Computed values

HSE predicts that Sr4Zr3TiO12 in P-1 has an E_f of -3.37 eV per atom.
r²SCAN predicts that Sc2Cu5Ga3 in Cmc2_1 has an E_f of -0.34 eV per atom.
r2SCAN0 gives PbBi11F36 in C2 an E_f of -2.56 eV per atom.
r²SCAN predicts that Mg4Sb2O9 in P-3c1 has an E_f of -2.38 eV per atom.
HSE predicts that La16Ga15SbO48 in R-3 has an E_f of -2.74 eV per atom.
r²SCAN gives Ti3GaO in Cmcm an E_f of -1.46 eV per atom.
r²SCAN gives SrB2S4 in R-3 an E_f of -1.09 eV per atom.
r2SCAN+rVV10 predicts that PbZrO3 (lead(II) zirconate) in R-3 has an E_f of -2.70 eV per atom.
GGA-PBEsol predicts that VMoC in P3m1 has an E_f of -0.37 eV per atom.
r²SCAN gives Sc3Cu4Ge4 in Immm an E_f of -0.62 eV per atom.
vdW-DF3-opt2 gives Nb2PdTe6 in C2/m an E_f of -0.40 eV per atom.
r²SCAN gives Cu16Zn7NiSn8S32 in P1 an E_f of -0.56 eV per atom.
r²SCAN gives rock-salt BaO in Fm-3m an E_f of -2.76 eV per atom. In experiments on BaO (Fm-3m), the formation enthalpy is -558.1 kJ/mol, or -2.892 eV/atom (cubic, 293 K).
r2SCAN+rVV10 predicts that V3C2 in Cmcm has an E_f of -0.62 eV per atom.
r²SCAN gives ScIr2O6 in P2_1/m an E_f of -1.62 eV per atom.
r2SCAN+rVV10 predicts that KRuP in P4/nmm has an E_f of -0.64 eV per atom.